Simulation summary

formula; system; functional; remark; result
near-interface Si dangling bond with one Ge and two Si back-bonds at SiO2-covered Si0.5Ge0.5(001) strained to Si; 0.8 Å into the Si0.5Ge0.5 from interface 2, total charge 0, reaction: Si-H + NH3 → Si-NH2 + H2; HISS; "one path at one site in one model; may include a change elsewhere in the stack; not checked against measurements"; "energy of the initial state relative to the neutral passivated site alone and NH3 in the gas 0.90 eV; energy of the transition state relative to the neutral passivated site alone and NH3 in the gas 1.92 eV; energy of the final state relative to the neutral passivated site alone and NH3 in the gas 0.88 eV"
structural model 2 of the Si(001)/SiO2 interface; Si dangling bond (backed by three Si, a centre of the Pb family) near the interface, 1.2 Å into the Si from interface 2, total charge 0, reaction: Si-H + NH3 → Si-NH2 + H2; RPBE; "one path at one site in one model; the bonds that change differ from those named; not checked against measurements"; "energy of the initial state relative to the neutral passivated site alone and NH3 in the gas 0.74 eV; energy of the transition state relative to the neutral passivated site alone and NH3 in the gas 2.57 eV"